Computed values

Q: What does r²SCAN+rVV10 give for a (010) slab of triclinic C14H18O12S2Zn in P-1, no. 2 (terminated by H (out of H3O), with O, H, H2O (out of H3O) and H beneath)?
A: The shift of the outer H atoms toward the vacuum, relative to the slab midplane is -0.33 angstrom.

Task: estimate the DFT-r2SCAN result for the (100) surface of Ca2TaN3 in Cmc21 (ending in Ca over N).
Answer: shift of the outer Ca atoms toward the vacuum, relative to the slab midplane -0.05 angstrom

Q: What does DFT-r2SCAN give for the (01-12) surface of Ba3Ta2O8 in R-3m (ending in O over Ba)?
A: The shift of the outer O atoms toward the vacuum, relative to the slab midplane is 0.21 angstrom.

Task: estimate the DFT-r2SCAN result for a (100) slab of monoclinic CsHSO4 (caesium hydrogen sulfate) in P21/c, no. 14 (O-terminated, with O and Cs beneath).
Answer: shift of the outer O atoms toward the vacuum, relative to the slab midplane -0.06 angstrom

Task: estimate the r²SCAN+rVV10 result for a (101) slab of monoclinic ordered Mg0.5Cd0.5Te0.25Se0.75 in C2, no. 5 (Mg-terminated, with Cd2TeSe3 beneath).
Answer: shift of the outer Mg atoms toward the vacuum, relative to the slab midplane -0.51 angstrom

Q: What does DFT-r2SCAN give for a (10-12) slab of hexagonal Tl2Ba in P63/mmc, no. 194 (Tl-terminated, with Tl and 2 Ba beneath)?
A: The shift of the outer Tl atoms toward the vacuum, relative to the slab midplane is -0.70 angstrom.

Task: estimate the DFT-r2SCAN result for a (010) slab of orthorhombic In5Sr3 in Cmcm, no. 63 (terminated by 2 Sr, with 2 In beneath).
Answer: shift of the outer Sr atoms toward the vacuum, relative to the slab midplane -0.02 angstrom

Task: estimate the DFT-r2SCAN result for a (10-10) slab of hexagonal Ni15Ca5B4 in P63/mmc, no. 194 (Ca5Ni5B2-terminated, with 8 Ni beneath).
Answer: shift of the outer B atoms toward the vacuum, relative to the slab midplane -0.31 angstrom

Task: estimate the DFT-r2SCAN result for the (111) surface of antifluorite Li2Se in Fm-3m (ending in Li over Se).
Answer: shift of the outer Li atoms toward the vacuum, relative to the slab midplane -0.17 angstrom

Q: What does r²SCAN+rVV10 give for a (0001) slab of trigonal Cr2Mn3Te8 in P-3m1, no. 164 (terminated by half a plane of Cr, with 3 Te beneath)?
A: The shift of the outer Cr atoms toward the vacuum, relative to the slab midplane is -0.10 angstrom.

Q: What does r²SCAN+rVV10 give for a (110) slab of tetragonal ordered InSb0.5As0.5 in I-42d, no. 122 (In-terminated, with SbAs beneath)?
A: The shift of the outer In atoms toward the vacuum, relative to the slab midplane is -0.59 angstrom.

Task: estimate the DFT-r2SCAN result for the (010) surface of Ba2Ir2InSn3 in Cm (ending in Ba2Ir2InSn3 over Ba2Ir2InSn3).
Answer: shift of the outer Ba atoms toward the vacuum, relative to the slab midplane -0.02 angstrom, shift of the outer Ir atoms toward the vacuum, relative to the slab midplane -0.25 angstrom, shift of the outer In atoms toward the vacuum, relative to the slab midplane 0.23 angstrom and shift of the outer Sn atoms toward the vacuum, relative to the slab midplane 0.12 angstrom

Q: What does DFT-r2SCAN give for a (110) slab of tetragonal Tl3Ce5 in I4/mcm, no. 140 (terminated by half a plane of Ce2Tl2, with 2 Ce beneath)?
A: The shift of the outer Ce atoms toward the vacuum, relative to the slab midplane is -1.44 angstrom and the shift of the outer Tl atoms toward the vacuum, relative to the slab midplane is -0.36 angstrom.

Task: estimate the r²SCAN+U result for a (110) slab of monoclinic MoLaO4 in C2/c, no. 15 (La-terminated, with O beneath).
Answer: shift of the outer La atoms toward the vacuum, relative to the slab midplane -0.32 angstrom

Task: estimate the r²SCAN+U result for a (10-10) slab of hexagonal VGaO3 in P63/mmc, no. 194 (GaO2-terminated, with V2O2 beneath).
Answer: shift of the outer Ga atoms toward the vacuum, relative to the slab midplane -0.13 angstrom and shift of the outer O atoms toward the vacuum, relative to the slab midplane -0.03 angstrom

Q: What does DFT-r2SCAN give for the (111) surface of Lu2Ti2O7 in C2/m (ending in O over O and Lu)?
A: The shift of the outer O atoms toward the vacuum, relative to the slab midplane is -0.07 angstrom.

Q: What does DFT-r2SCAN give for a (001) slab of tetragonal In2Y4O in I4/mmm, no. 139 (Y-terminated, with In beneath)?
A: The shift of the outer Y atoms toward the vacuum, relative to the slab midplane is -0.07 angstrom.

Task: estimate the DFT-r2SCAN result for a (100) slab of orthorhombic Cu4Ca3Si4 in Immm, no. 71 (Cu4Ca3Si4-terminated, with Cu4Ca3Si4 beneath).
Answer: shift of the outer Cu atoms toward the vacuum, relative to the slab midplane -0.20 angstrom

Q: What does DFT-r2SCAN give for a (101) slab of tetragonal Al5Mn3 in I4/mmm, no. 139 (terminated by half a plane of Al, with Al and Mn beneath)?
A: The shift of the outer Al atoms toward the vacuum, relative to the slab midplane is -0.08 angstrom.

Task: estimate the r²SCAN+rVV10 result for a (010) slab of monoclinic C6H5Br3Se in C2/c, no. 15 (terminated by half a plane of Br, with 2 Se beneath).
Answer: shift of the outer Br atoms toward the vacuum, relative to the slab midplane -0.15 angstrom

Q: What does DFT-r2SCAN give for the (100) surface of BaSrMg2 in Fm-3m (ending in half a plane of Mg over BaSr)?
A: The shift of the outer Mg atoms toward the vacuum, relative to the slab midplane is -0.04 angstrom.

Q: What does DFT-r2SCAN give for a (10-11) slab of rhombohedral ZnAg7F12 in R-3, no. 148 (terminated by half a plane of Ag, with F beneath)?
A: The shift of the outer Ag atoms toward the vacuum, relative to the slab midplane is -0.11 angstrom.

Q: What does r²SCAN+rVV10 give for the (10-17) surface of SiAsTe3 in R-3 (ending in Te over Te (out of SiTe), Si (out of SiTe), As, Te and Te)?
A: The shift of the outer Te atoms toward the vacuum, relative to the slab midplane is 0.00 angstrom.

Q: What does DFT-r2SCAN give for a (0001) slab of hexagonal Ga2Au2HfSc in P-6m2, no. 187 (terminated by half a plane of Sc, with Au beneath)?
A: The shift of the outer Sc atoms toward the vacuum, relative to the slab midplane is -0.40 angstrom.

Task: estimate the DFT-r2SCAN result for a (010) slab of orthorhombic Au3Zr in Pmmn, no. 59 (terminated by half a plane of ZrAu, with 2 Au beneath).
Answer: shift of the outer Zr atoms toward the vacuum, relative to the slab midplane -0.45 angstrom and shift of the outer Au atoms toward the vacuum, relative to the slab midplane -0.20 angstrom

Q: What does DFT-r2SCAN give for a (100) slab of orthorhombic lanthanum orthoborate (BO3-terminated, with 2 La beneath)?
A: The shift of the outer B atoms toward the vacuum, relative to the slab midplane is -0.12 angstrom.

Task: estimate the DFT-r2SCAN result for a (111) slab of orthorhombic CaCTeO5 in Pbca, no. 61 (O-terminated, with 3 O beneath).
Answer: shift of the outer O atoms toward the vacuum, relative to the slab midplane 0.04 angstrom

Q: What does r²SCAN+rVV10 give for the (001) surface of MnInAlSe4 in I-4 (ending in half a plane of Al over 2 Se)?
A: The shift of the outer Al atoms toward the vacuum, relative to the slab midplane is -2.71 angstrom.

Task: estimate the DFT-r2SCAN result for a (010) slab of monoclinic FeEr3Si3 in C2/m, no. 12 (FeEr3Si3-terminated, with FeEr3Si3 beneath).
Answer: shift of the outer Er atoms toward the vacuum, relative to the slab midplane -0.03 angstrom, shift of the outer Si atoms toward the vacuum, relative to the slab midplane -0.02 angstrom and shift of the outer Fe atoms toward the vacuum, relative to the slab midplane -0.11 angstrom

Task: estimate the DFT-r2SCAN result for a (041) slab of orthorhombic Pd7Mn in Cmmm, no. 65 (Pd7Mn-terminated, with Pd7Mn beneath).
Answer: shift of the outer Pd atoms toward the vacuum, relative to the slab midplane -0.02 angstrom and shift of the outer Mn atoms toward the vacuum, relative to the slab midplane -0.06 angstrom

Q: What does r²SCAN+rVV10 give for the (10-1) surface of Ba3Sn2P4 in P21/c (ending in Sn over P)?
A: The shift of the outer Sn atoms toward the vacuum, relative to the slab midplane is -0.72 angstrom.

Q: What does r²SCAN+U give for a (01-1) slab of triclinic Cs2NiN4O12 in P-1, no. 2 (O-terminated, with O and 2 Cs beneath)?
A: The shift of the outer O atoms toward the vacuum, relative to the slab midplane is 0.02 angstrom.